| Compound | System | Theory | Remark | Pseudocubic short-axis length [Å] | Intermediate edge length of the pseudocubic cell [Å] | Length of the longest pseudocubic cell edge [Å] |
|---|---|---|---|---|---|---|
| Ba-substituted m-phase Hf₀.₅Zr₀.₅O₂ (P21/c) with a Ba cation fraction of 6.25% and a compensating O-vacancy fraction of 3.12% | no applied stress, one SQS realization with cell contents Hf₁₅Zr₁₅Ba₂O₆₂ | GGA-PBEsol | not checked against measurements | 5.099 | 5.255 | 5.292 |
| tetragonal (P42/nmc) Hf0.5Zr0.5O2 with Sc on 12.5% of the cation sites and Ta on 12.5% of the cation sites | stress-free, one quasi-random Hf12Zr12Sc4Ta4O64 cell | r²SCAN | not checked against measurements; the tetragonal cell has distorted in this method | 5.062 | 5.078 | 5.257 |
| HfO₂ + 3.12 at.% Sr (cation basis), orthorhombic Pbca, antipolar, with 1.56% of O sites empty to balance the dopant charge | in-plane lattice fixed to the polar phase's (111) plane at +3% biaxial strain, most stable orientation of this phase, one Hf₃₁SrO₆₃ special quasirandom structure | GGA-PBEsol | not checked against measurements | 5.088 | 5.123 | 5.296 |
| antipolar orthorhombic (Pbca) HfO2 with Yb on 18.8% of the cation sites and compensating vacancies on 4.69% of the O sites | stress-free, one quasi-random Hf26Yb6O61 cell | r2SCAN+rVV10 | not checked against measurements; the antipolar phase is strongly distorted | 5.064 | 5.109 | 5.194 |
| polar orthorhombic (Pca21) HfO2 with uncompensated vacancies on 1.56% of the O sites | clamped to the polar phase's (111) plane at 0% biaxial strain, in its own lowest orientation, Hf32O63 cell | LDA | not checked against measurements | 4.976 | 4.988 | 5.179 |
| (Gd, F)-codoped ZrO₂ in the antipolar Pbca structure (6.25% cation and 3.12% anion substitution, respectively) | no applied stress, one SQS realization with cell contents Zr₃₀Gd₂O₆₂F₂ | r2SCAN+rVV10 | not checked against measurements | 5.055 | 5.114 | 5.281 |
| HfO₂ in the tetragonal P42/nmc phase with 3.12% tellurium substitution on the cation sublattice | no applied stress, one SQS realization with cell contents Hf₃₁TeO₆₄ | GGA-PBEsol | not checked against measurements; the tetragonal cell has distorted in this method | 5.062 | 5.102 | 5.164 |
| P21/c ZrO₂ | polar-phase (011) in-plane lattice, ε∥ = -2%, this phase in its lowest-energy epitaxial orientation | LDA | not checked against measurements | 5.109 | 5.115 | 5.348 |
| Hf₀.₅Zr₀.₅O₂ + 6.25 at.% Y (cation basis), orthorhombic Pbca, antipolar, with 1.56% of O sites empty to balance the dopant charge | in-plane lattice fixed to the polar phase's (001) plane at -2% biaxial strain, most stable orientation of this phase, one Hf₁₅Zr₁₅Y₂O₆₃ special quasirandom structure | GGA-PBEsol | not checked against measurements | 4.949 | 5.148 | 5.256 |
| Ti:HfO₂ in the antipolar Pbca phase, 12.5 cation% Ti | no applied stress, one SQS realization with cell contents Hf₂₈Ti₄O₆₄ | GGA-PBEsol | not checked against measurements | 4.952 | 5.017 | 5.186 |
| Ba-substituted m-phase Hf₀.₅Zr₀.₅O₂ (P21/c) with a Ba cation fraction of 3.12% and a compensating O-vacancy fraction of 1.56% | in-plane lattice fixed to the polar phase's (111) plane at 0% biaxial strain, most stable orientation of this phase, one Zr₁₆Hf₁₅BaO₆₃ special quasirandom structure | r²SCAN | not checked against measurements | 5.117 | 5.216 | 5.415 |
| monoclinic (P21/c) Hf0.5Zr0.5O2 with Mg on 3.12% of the cation sites and compensating vacancies on 1.56% of the O sites | clamped to the polar phase's (001) plane at -1% biaxial strain, in its own lowest orientation, one quasi-random Zr16Hf15MgO63 cell | r2SCAN+rVV10 | not checked against measurements | 4.988 | 5.189 | 5.308 |
| tetragonal polymorph of HfO₂ (P42/nmc) with 3.12% of its cation sites taken by Ba and 6.25% by Nb | no applied stress, one SQS realization with cell contents Hf₂₉Nb₂BaO₆₄ | GGA-PBEsol | not checked against measurements; the tetragonal cell is distorted, and is tetragonal only on average | 5.088 | 5.091 | 5.161 |
| tetragonal HfO₂ in P42/nmc with Al at 6.25% of the cation sites, compensating O vacancies at 1.56% and non-compensating O vacancies at 1.56% of the O sites | no applied stress, one SQS realization with cell contents Hf₃₀Al₂O₆₂ | GGA-PBEsol | not checked against measurements; the tetragonal cell is distorted, and is tetragonal only on average | 5.042 | 5.045 | 5.147 |
| antipolar Pbca polymorph of HfO₂ co-substituted with aluminum (6.25% of metal sites) and cerium (3.12% of metal sites) and compensated by oxygen vacancies (1.56% of oxygen sites) | no applied stress, one SQS realization with cell contents Hf₂₉Al₂CeO₆₃ | r²SCAN | not checked against measurements | 5.010 | 5.049 | 5.209 |
| (In,Ta)-codoped HfO₂ in the non-polar Pbcn phase, with In on 3.12% and Ta on 3.12% of cation sites | no applied stress, one SQS realization with cell contents Hf₃₀InTaO₆₄ | r2SCAN+rVV10 | not checked against measurements | 4.896 | 5.204 | 5.717 |
| tetragonal (P42/nmc) HfO2 with Sn on 6.25% of the cation sites | clamped to the polar phase's (111) plane at -2% biaxial strain, in its own lowest orientation, one quasi-random Hf30Sn2O64 cell | r²SCAN | not checked against measurements; the tetragonal cell is distorted, and is tetragonal only on average | 5.107 | 5.110 | 5.287 |
| tetragonal P42/nmc phase of Hf₀.₅Zr₀.₅O₂ with La (3.12% of cation sites) and Ga (3.12% of cation sites), charge-balanced by vacancies on 1.56% of the O sublattice | no applied stress, one SQS realization with cell contents Hf₁₅Zr₁₅LaGaO₆₃ | LDA | not checked against measurements | 5.046 | 5.046 | 5.078 |
| Lu-substituted m-phase Hf₀.₅Zr₀.₅O₂ (P21/c) with a Lu cation fraction of 6.25% and a compensating O-vacancy fraction of 1.56% | in-plane lattice fixed to the polar phase's (001) plane at +2% biaxial strain, most stable orientation of this phase, one Hf₁₅Zr₁₅Lu₂O₆₃ special quasirandom structure | r²SCAN | not checked against measurements | 5.161 | 5.163 | 5.377 |
| polar orthorhombic Hf₀.₅Zr₀.₅O₂ (space group 29) with a cation-site Ce fraction of 6.25% | in-plane lattice fixed to the polar phase's (111) plane at -2% biaxial strain, most stable orientation of this phase, one Hf₁₅Zr₁₅Ce₂O₆₄ special quasirandom structure | r2SCAN+rVV10 | not checked against measurements | 5.044 | 5.060 | 5.218 |
| Ba-substituted m-phase HfO₂ (P21/c) with a Ba cation fraction of 3.12% and a compensating O-vacancy fraction of 1.56% | no applied stress, one SQS realization with cell contents Hf₃₁BaO₆₃ | HSE | not checked against measurements | 5.132 | 5.203 | 5.311 |
| Ce-doped monoclinic HfO₂ (P21/c) with 12.5% of cation sites substituted | in-plane lattice fixed to the polar phase's (001) plane at +2% biaxial strain, most stable orientation of this phase, one Hf₂₈Ce₄O₆₄ special quasirandom structure | r²SCAN | not checked against measurements | 5.185 | 5.187 | 5.395 |
| ZrO₂ in the tetragonal P42/nmc structure with Sm replacing 12.5% of the cations, charge-balanced by vacancies on 3.12% of the O sites | no applied stress, one SQS realization with cell contents Zr₂₈Sm₄O₆₂ | GGA-PBEsol | not checked against measurements | 5.133 | 5.134 | 5.159 |
| polar Pca2₁ phase of ZrO₂ with 6.25 cat.% Sc and compensating vacancies on 1.56% of O sites | in-plane lattice fixed to the polar phase's (001) plane at -2% biaxial strain, most stable orientation of this phase, one Zr₃₀Sc₂O₆₃ special quasirandom structure | r²SCAN | not checked against measurements | 4.969 | 5.171 | 5.299 |